Simulation summary

amorphous InGaZnO4 generated with a cooling rate of 270 K/ps, O atom (bonded to 1 Ga and 2 Zn; 2.89 Å from the defect) at an O vacancy (charge 0; the missing O was bonded to 1 Ga and 2 Zn; nearest metals Ga at 1.5 Å, Zn at 1.7 Å, Zn at 1.9 Å, Ga at 2.7 Å and Ga at 2.7 Å) / r²SCAN (remark: not checked against measurements; a learned potential made the glass; includes a lasting rearrangement of the glass; with the core hole its sign may differ) / initial-state contribution to the O 1s binding energy shift from the average over O atoms in the defect-free film: -0.66 eV / initial-state O 1s core-level binding energy shift relative to the same atom in the defect-free structure: 0.07 eV
amorphous multicomponent oxide with In, Ga and Zn cations in a mole ratio of 3:1:1, O atom (bonded to 2 In and 1 Ga; 3.73 Å from the defect) at an O vacancy holding one H (charge -1; as H on metal; the missing O was bonded to 2 In and 1 Ga; nearest metals Ga at 1.9 Å, In at 2.2 Å, In at 2.5 Å, In at 3.5 Å and In at 3.7 Å) / r²SCAN (remark: not checked against measurements; a learned potential made the glass; it may ionize in a larger cell; metals trap two of the electrons, and in HSE06 such forms are almost never as stable as charge +1; without the cell's charged background, about 0.2 eV higher per unit of positive charge; with the core hole its sign may differ) / initial-state contribution to the O 1s binding energy shift from the average over O atoms in the defect-free film: -0.27 eV / initial-state O 1s core-level binding energy shift relative to the same atom in the defect-free structure: -0.22 eV
amorphous multicomponent oxide with In, Ga and Zn cations in a mole ratio of 2:1:1, O atom (bonded to 2 In, 1 Ga and 1 Zn; 2.91 Å from the defect) at interstitial H (charge -1; as H on metal; nearest metals In at 1.8 Å, Zn at 2.0 Å, In at 2.8 Å, In at 2.9 Å and Ga at 2.9 Å) / r²SCAN (remark: not checked against measurements; a learned potential made the glass; usually not the lowest form at this charge; without the cell's charged background, about 0.2 eV higher per unit of positive charge; with the core hole its sign may differ) / initial-state contribution to the O 1s binding energy shift from the average over O atoms in the defect-free film: -0.24 eV / initial-state O 1s core-level binding energy shift relative to the same atom in the defect-free structure: -0.33 eV
amorphous multicomponent oxide with In, Ga and Zn cations in a mole ratio of 1:1:4, O atom (bonded to 1 In, 1 Ga and 1 Zn; 3.83 Å from the defect) at interstitial H (charge -1; as a hydroxyl; nearest metals Zn at 2.5 Å, Zn at 2.6 Å, In at 2.7 Å, In at 2.8 Å and Zn at 2.9 Å) / r²SCAN (remark: not checked against measurements; a learned potential made the glass; it may ionize in a larger cell; metals trap two of the electrons, and in HSE06 such forms are almost never as stable as charge +1; without the cell's charged background, about 0.2 eV higher per unit of positive charge; with the core hole its sign may differ) / initial-state contribution to the O 1s binding energy shift from the average over O atoms in the defect-free film: -0.35 eV / initial-state O 1s core-level binding energy shift relative to the same atom in the defect-free structure: 0.08 eV
amorphous Ga2O3, O atom (bonded to 3 Ga; 3.57 Å from the defect) at interstitial H (charge -1; as a hydroxyl; nearest metals Ga at 2.0 Å, Ga at 2.5 Å, Ga at 2.5 Å, Ga at 3.1 Å and Ga at 3.7 Å) / r²SCAN (remark: not checked against measurements; a learned potential made the glass; metals trap two of the electrons, and in HSE06 such forms are almost never as stable as charge +1; without the cell's charged background, about 0.2 eV higher per unit of positive charge; with the core hole its sign may differ) / initial-state contribution to the O 1s binding energy shift from the average over O atoms in the defect-free film: -0.32 eV / initial-state O 1s core-level binding energy shift relative to the same atom in the defect-free structure: -0.62 eV
amorphous In-Ga-Zn oxide (In:Ga:Zn = 5:1:3), O atom (bonded to 3 In and 1 Zn; 3.91 Å from the defect) at interstitial H (charge -1; as H on metal; nearest metals In at 1.8 Å, Ga at 2.0 Å, Ga at 2.6 Å, Zn at 2.8 Å and In at 3.4 Å) / r²SCAN (remark: not checked against measurements; a learned potential made the glass; usually not the lowest form at this charge; without the cell's charged background, about 0.2 eV higher per unit of positive charge; with the core hole its sign may differ) / initial-state contribution to the O 1s binding energy shift from the average over O atoms in the defect-free film: 0.02 eV / initial-state O 1s core-level binding energy shift relative to the same atom in the defect-free structure: 0.18 eV
amorphous In-Zn-O with In:Zn = 1:1, O atom (bonded to 3 In and 1 Zn; 3.41 Å from the defect) at interstitial H (charge +1; as a hydroxyl; nearest metals Zn at 2.3 Å, Zn at 2.5 Å, In at 2.6 Å, Zn at 2.9 Å and In at 2.9 Å) / r²SCAN (remark: not checked against measurements; a learned potential made the glass; without the cell's charged background, about 0.2 eV higher per unit of positive charge; with the core hole its sign may differ) / initial-state contribution to the O 1s binding energy shift from the average over O atoms in the defect-free film: 0.28 eV / initial-state O 1s core-level binding energy shift relative to the same atom in the defect-free structure: 0.00 eV
amorphous multicomponent oxide with In, Ga and Zn cations in a mole ratio of 3:1:2, O atom (bonded to 4 In; 3.14 Å from the defect) at an O vacancy (charge 0; the missing O was bonded to 2 In, 1 Ga and 1 Zn; nearest metals In at 1.5 Å, In at 1.7 Å, Ga at 2.3 Å, Zn at 2.9 Å and Ga at 3.4 Å) / r²SCAN (remark: not checked against measurements; a learned potential made the glass; includes a lasting rearrangement of the glass; with the core hole its sign may differ) / initial-state contribution to the O 1s binding energy shift from the average over O atoms in the defect-free film: -0.01 eV / initial-state O 1s core-level binding energy shift relative to the same atom in the defect-free structure: -0.11 eV
amorphous multicomponent oxide with In, Ga and Zn cations in a mole ratio of 2:2:1, O atom (bonded to 3 In and 1 Ga; 3.75 Å from the defect) at interstitial H (charge +1; as a hydroxyl; nearest metals Ga at 2.4 Å, Zn at 2.6 Å, In at 2.7 Å, Ga at 2.8 Å and In at 2.9 Å) / r²SCAN (remark: not checked against measurements; a learned potential made the glass; without the cell's charged background, about 0.2 eV higher per unit of positive charge; with the core hole its sign may differ) / initial-state contribution to the O 1s binding energy shift from the average over O atoms in the defect-free film: 0.14 eV / initial-state O 1s core-level binding energy shift relative to the same atom in the defect-free structure: 0.13 eV
amorphous multicomponent oxide with In, Ga and Zn cations in a mole ratio of 1:3:6, O atom (bonded to 2 In, 1 Ga and 1 Zn; 2.57 Å from the defect) at an O vacancy holding one H (charge +1; as H on metal; the missing O was bonded to 2 In, 1 Ga and 1 Zn; nearest metals In at 1.8 Å, Zn at 2.2 Å, Ga at 2.2 Å, In at 2.5 Å and Zn at 3.4 Å) / r²SCAN (remark: not checked against measurements; a learned potential made the glass; includes a lasting rearrangement of the glass; without the cell's charged background, about 0.2 eV higher per unit of positive charge; with the core hole its sign may differ) / initial-state contribution to the O 1s binding energy shift from the average over O atoms in the defect-free film: -0.22 eV / initial-state O 1s core-level binding energy shift relative to the same atom in the defect-free structure: 0.29 eV
amorphous In-Ga-Zn oxide (In:Ga:Zn = 5:1:6), O atom (bonded to 1 In, 1 Ga and 1 Zn; 2.86 Å from the defect) at an O vacancy holding one H (charge +1; as H on metal; the missing O was bonded to 1 In, 1 Ga and 1 Zn; nearest metals Ga at 1.8 Å, Zn at 2.0 Å, In at 2.5 Å, Zn at 3.3 Å and In at 3.8 Å) / r²SCAN (remark: not checked against measurements; a learned potential made the glass; without the cell's charged background, about 0.2 eV higher per unit of positive charge; with the core hole its sign may differ) / initial-state contribution to the O 1s binding energy shift from the average over O atoms in the defect-free film: 0.30 eV / initial-state O 1s core-level binding energy shift relative to the same atom in the defect-free structure: 0.08 eV
amorphous multicomponent oxide with In, Ga and Zn cations in a mole ratio of 4:2:3, O atom (bonded to 1 In and 2 Ga; 3.76 Å from the defect) at interstitial H (charge -1; as H on metal; nearest metals Zn at 1.8 Å, In at 1.9 Å, Zn at 3.0 Å, Zn at 3.1 Å and In at 3.2 Å) / r²SCAN (remark: not checked against measurements; a learned potential made the glass; usually not the lowest form at this charge; without the cell's charged background, about 0.2 eV higher per unit of positive charge; with the core hole its sign may differ) / initial-state contribution to the O 1s binding energy shift from the average over O atoms in the defect-free film: -0.14 eV / initial-state O 1s core-level binding energy shift relative to the same atom in the defect-free structure: 0.02 eV